r2SCAN+rVV10 run on initially bare monoclinic ZrO2 (-111) surface at a HF coverage of 10.5 nm⁻², surface area of 1.33 nm² per cell (remark: a rebuilt layer, which a real surface needn't reach) finished: Q_Bader (mean) of added F bound to 1 Zr = -0.74 e, mean length of the F-Zr bonds formed by added F with Zr coordination number 1 = 1.990 Å
rev-vdW-DF2//r2SCAN+rVV10 run on Si(100)-(2×1):H with one H per dimer atom, reaction Si-H* + Hf(MeCp)2Me(OMe) → Si-Hf(MeCp)2Me* + MeOH (Hf(MeCp)2Me(OMe) = methoxo(methyl)bis(methylcyclopentadienyl)hafnium), A = 1.18 nm² per cell (remark: r2SCAN+rVV10 missed its lab check on barriers; a lower path may exist; the saddle may be that of another motion) finished: surface reaction barrier starting from the adsorbed state = 1.38 eV, TS energy relative to separated reactants = 0.73 eV
r2SCAN+rVV10 run on one Au atom on a free-standing 1H-MoTe2 monolayer with a top-bottom Te vacancy pair at the closest possible separation, in its most strongly bound position finished: absolute out-of-plane displacement from the sheet mid-plane = 0.71 Å, QB(Au) = -0.54 e, Hirshfeld spin population of Au, N↑ − N↓ = 0.02 Bohr magnetons, total spin magnetic moment = 1 Bohr magnetons, nearest-neighbour Au–Mo distance = 2.69 Å
r²SCAN run on the Σ35 (513)[11-2] symmetric tilt grain boundary in fcc Ir (remark: this method missed its lab check) finished: grain-boundary energy γGB = 1.643 J m-2, area-normalised excess volume = 0.37 Å
LAK on r2SCAN geometries run on In-Ga-Zn oxide (amorphous, 5:1:6 metal atomic ratio), O atom (bonded to 3 In; to 4 In without the defect; 3.26 Å from the defect) at an O vacancy (charge 0; the missing O was bonded to 3 In; nearest metals In at 1.3 Å, In at 2.2 Å, In at 3.0 Å, Zn at 3.3 Å and In at 3.3 Å) (remark: such values missed their lab check; a learned potential made the glass; includes a lasting rearrangement of the glass) finished: nuclear quadrupole coupling constant C_Q of ¹⁷O = 5.13 MHz
ωB97M-V//r2SCAN+rVV10 run on amorphous HfOF2 model, reaction Hf* + 4 F* + HCl(g) → Hf vacancy + HfF3Cl(g) + HF(g) at a top Hf atom (originally bonded to 6 F), surface area of 1.39 nm² per cell (remark: r2SCAN+rVV10 missed its lab check on which materials etch; one site of one small amorphous model) finished: overall reaction energy per atom removed = 3.24 eV
r²SCAN run on indium zinc oxide (amorphous, 2 In per 1 Zn), O atom (bonded to 4 In; 2.67 Å from the defect) at an O vacancy (charge 0; the missing O was bonded to 3 In; nearest metals In at 1.7 Å, In at 1.8 Å, In at 2.8 Å, In at 3.3 Å and In at 3.7 Å) (remark: not checked against measurements; a learned potential made the glass; with the core hole its sign may differ) finished: O 1s binding energy shift in the initial-state approximation, relative to the O mean in the pristine film = 0.57 eV, initial-state contribution to the O 1s binding energy shift, referenced to the same atom with no defect present = -0.12 eV
r2SCAN+rVV10//PBE0-D3(BJ) run on gas-phase reaction Ru(EtCp)(dmpd) → Ru(cyclo[C(CH2)CHCHCHCH])(dmpd) + CH3, dmpd: 2,4-dimethylpentadienyl (remark: not checked against measurements) finished: enthalpy of reaction at 298 K = 298.5 kJ/mol